| crystal | theory | remark | log10 k_des(200 °C) in s⁻¹ | log10 k_des(300 °C) in s⁻¹ | log10 k_des(400 °C) in s⁻¹ |
|---|---|---|---|---|---|
| Si2H6 adsorbed on Ni-terminated δ-Ni2Si(100) (axes b < a < c) | detailed balance with unit sticking on rev-vdW-DF2 | this method missed its lab check on binding energies | -14.2 | -8.6 | -4.7 |
| cyclo[CH(SiI3)CHCHCHCH] ring adsorbed on the Si-terminated TiSi2(111) surface (C54 structure) | detailed balance with unit sticking on optB88-vdW//rev-vdW-DF2 | the same calculation in rev-vdW-DF2 missed its lab check on binding energies | 8.4 | 10.4 | 11.7 |
| BHI2/Mo(321) | detailed balance with unit sticking on optB88-vdW//rev-vdW-DF2 | the same calculation in rev-vdW-DF2 missed its lab check on binding energies; some starts fell apart, so it may be short-lived | 2.3 | 4.8 | 6.5 |
| MoOCl4/MoSi2(10-11) (hexagonal phase, Si termination) | detailed balance with unit sticking on r2SCAN+rVV10//rev-vdW-DF2 | the same calculation in rev-vdW-DF2 missed its lab check on binding energies | -21.8 | -14.8 | -10.0 |
| CH3/Ni(111) | detailed balance with unit sticking on rev-vdW-DF2 | this method missed its lab check on binding energies | -6.0 | -2.0 | 0.7 |
| CH2NH/Ru(10-15) | detailed balance with unit sticking on r2SCAN+rVV10//rev-vdW-DF2 | the same calculation in rev-vdW-DF2 missed its lab check on binding energies | -9.6 | -4.9 | -1.7 |
| CpH adsorbed on Al/Ni-terminated NiAl(110) | detailed balance with unit sticking on rev-vdW-DF2 | this method missed its lab check on binding energies | 11.1 | 12.3 | 13.0 |
| adsorbed Cl atom on RhAl(110) with mixed Al–Rh termination | detailed balance with unit sticking on RPBE//rev-vdW-DF2 | the same calculation in rev-vdW-DF2 missed its lab check on binding energies | -17.3 | -11.8 | -8.0 |
| HCHO/IrAl(110) with mixed Al/Ir termination | detailed balance with unit sticking on r2SCAN+rVV10//rev-vdW-DF2 | the same calculation in rev-vdW-DF2 missed its lab check on binding energies | 1.7 | 4.4 | 6.3 |
| SiCl4/CoSi(100) with mixed Co/Si termination | detailed balance with unit sticking on optB88-vdW//rev-vdW-DF2 | the same calculation in rev-vdW-DF2 missed its lab check on binding energies | 9.0 | 10.1 | 10.9 |
| AlH2Cl/W(110) | detailed balance with unit sticking on RPBE//rev-vdW-DF2 | the same calculation in rev-vdW-DF2 missed its lab check on binding energies; some starts fell apart, so it may be short-lived | -13.4 | -8.2 | -4.6 |
| Al(CH3)Cl2/CoAl(110) with mixed Al/Co termination | detailed balance with unit sticking on rev-vdW-DF2 | this method missed its lab check on binding energies; some starts fell apart, so it may be short-lived | -1.1 | 2.0 | 4.1 |